DFT results

[GGA-PBEsol] cubic K2O6TeTi (space group Fm-3m), at the lattice parameters of K2HfTeO6 (remark: without LO-TO splitting): ω_max(Γ) = 714 cm-1
[r²SCAN+D3(BJ)-ATM] tetragonal AlCaMgZn2 (space group I-4m2), +0.75% (001) biaxial strain: density of states within about 0.2 eV of the Fermi energy = 0.456 states/eV per atom, elastic strain energy = 0.602 meV atom⁻¹, half-trace of the in-plane stress tensor (compression negative) = 0.586 GPa
[MACE-MPA-0 (machine-learned potential)] Na2O (space group Pnma): formation energy per atom = -1.24 eV per atom; vs lab value: Na2O (Fm-3m): formation enthalpy = -99.45 kcal/mol (291 K)
[GGA-PBEsol] orthorhombic Mg3SSe2 (space group Immm): lowest optical-branch frequency at the BZ center (negative for an imaginary mode) = 106.8 cm-1, Tr(κ_L)/3 at 300 K = 6.289 W/mK, average lattice thermal conductivity of the isotopically pure crystal at 300 K = 6.410 W/mK
[LDA] L12 Pt3In (space group Pm-3m), +2.4% uniaxial strain along [001]: density of states within about 0.2 eV of the Fermi energy = 0.746 states/eV per atom, ⟨v_F⟩ = 3.966 10⁵ m/s, elastic strain energy = 4.614 meV atom⁻¹, σ (uniaxial, tension positive) = 3.810 GPa
[r²SCAN] tetragonal Au2Ir (space group I4/mmm): theoretical density = 19.77 g cm⁻³, mean distance to the closest neighbouring atom = 2.793 angstrom, a-axis lattice constant = 2.793 angstrom, cell length c = 12.62 angstrom, average Au-site bond length (12 nearest neighbors) = 2.868 angstrom
[rev-vdW-DF2] tetragonal CuFe2Ni3 (space group P4/mmm): computed E_g = 0.00 eV
[GGA-PBEsol] Mg6ZnAl (space group Pm-3) (remark: doubtful): density of states within about 0.2 eV of the Fermi energy = 0.318 states/eV per atom
[HSE] Ga4BAs5 (space group R3m), -1% uniaxial strain along [11-20]: computed E_g = 0.61 eV
[GGA-PBEsol] rock-salt BaTe (space group Fm-3m): VRH Poisson's ratio = 0.266, polycrystalline longitudinal elastic wave velocity v_l = 3.268 km/s, v_t (polycrystal) = 1.846 km/s, Θ_D (elastic) = 175.8 K
[GGA-PBEsol] triclinic Ca2LaO6Ru (space group P-1), at the lattice parameters of Ba2LaRuO6 (remark: doubtful: the cells may differ in a second way, such as a distortion that only some of them made, so their differences needn't come from the stated change): lowest optical-branch frequency at the BZ center (negative for an imaginary mode) = 110.6 cm-1
[PET-OMAD-S (machine-learned potential)] monoclinic Hf2S6Zr (space group Cm), -1% [100] uniaxial strain: elastic strain energy = 0.644 meV atom⁻¹, σ (uniaxial, tension positive) = -0.940 GPa
[PET-OMAD-S (machine-learned potential)] tetragonal BaHfN2 (space group P4/nmm): mean atomic volume = 17.6 Å³/atom
[MACE-MPA-0 (machine-learned potential)] tetragonal Ge4IrPd (space group P4/mmm), at the lattice parameters of IrNiGe4 (remark: without LO-TO splitting): ω_max(Γ) = 223 cm-1
[WC] orthorhombic As2BaCaZn (space group Cmc21): harmonic average of the effective mass of holes over crystal directions = 0.231 m₀
[MACE-MPA-0 (machine-learned potential)] WPtCd (space group P4/nmm): mean atomic volume = 17.1 Å³/atom